{"compound": "Nb6HgAl", "space_group": "No. 129", "method": "r2SCAN", "formation energy per atom [eV per atom]": -0.04}
{"compound": "Ca2IrCu", "space_group": "R3m", "method": "r²SCAN+rVV10", "formation energy per atom [eV per atom]": -0.19}
{"compound": "Li2NdCuOSe2", "space_group": "No. 129", "method": "r²SCAN+rVV10", "formation energy per atom [eV per atom]": -1.80}
{"compound": "CsCd4As3", "space_group": "No. 123", "method": "r²SCAN+rVV10", "formation energy per atom [eV per atom]": -0.36}
{"compound": "CrNi2", "space_group": "No. 12", "method": "r2SCAN", "formation energy per atom [eV per atom]": 0.13}
{"compound": "PbSnP4N8", "space_group": "No. 7", "method": "r²SCAN+rVV10", "formation energy per atom [eV per atom]": -0.52}
{"compound": "TiSi", "space_group": "Cmcm", "method": "r2SCAN", "formation energy per atom [eV per atom]": -0.79, "lab value": "TiSi (Pnma): formation enthalpy = -39.2 kcal/mol (298 K)"}
{"compound": "YIrTe4", "space_group": "No. 62", "method": "r²SCAN+rVV10", "formation energy per atom [eV per atom]": -0.77}
{"compound": "Cd4Zn12Se15", "space_group": "No. 217", "method": "r2SCAN", "formation energy per atom [eV per atom]": -0.78}
{"compound": "inverse Heusler Fe2CoSi", "method": "r2SCAN", "formation energy per atom [eV per atom]": -0.32}
{"compound": "V3Cu4", "space_group": "No. 67", "method": "PBEsol", "formation energy per atom [eV per atom]": 0.02}
{"compound": "Lu15In4NbN20", "space_group": "No. 160", "method": "r2SCAN", "formation energy per atom [eV per atom]": -1.59}